Computed values

YB2 (10-10)/Cd2GeAs4 (100) stack by r2SCAN+rVV10 (remark: this method failed a lab check: work of separation) => interfacial work of separation 1.79 J/m^2
R-3m KLuS2(0001) on I41/amd TiO2(101) by r2SCAN+rVV10 => interfacial work of separation 0.423 J/m^2, d_min (film–substrate) 2.76 angstrom, interface dipole potential -3.47 eV
Ti3AlC2 (0001)/cubic PbTiO3 (100) stack by r2SCAN+rVV10 (remark: this method failed a lab check: work of separation) => interfacial work of separation 3.41 J/m^2
corundum-structured In2O3 (01−12)/Cu (111) interface by r2SCAN+rVV10 (remark: this method failed a lab check: a work of adhesion's change between two substrates) => interfacial work of separation 1.67 J/m^2, W_ad (capped at 2γ_metal) 1.67 J/m^2, contact angle 95.7 °
Mg2Ge (110)/GeS (001) stack by r2SCAN+rVV10 => interfacial work of separation 0.662 J/m^2, d_min (film–substrate) 2.38 angstrom, interface dipole potential 0.219 eV
Ag2SO4 (111)/AlN (10-10) stack by r2SCAN+rVV10 => interfacial work of separation 1.84 J/m^2, d_min (film–substrate) 1.88 angstrom, interface dipole potential -1.02 eV
Cr5B3 (001)/LiBr (100) stack by r2SCAN+rVV10 (remark: this method failed a lab check: work of separation) => interfacial work of separation 0.854 J/m^2
Ti-terminated Ti3SiC2 (0001)/Mg (0001) interface by r2SCAN+rVV10 => interfacial work of separation 2.61 J/m^2, W_ad (capped at 2γ_metal) 1.33 J/m^2, contact angle 0 °, interfacial separation 2.65 angstrom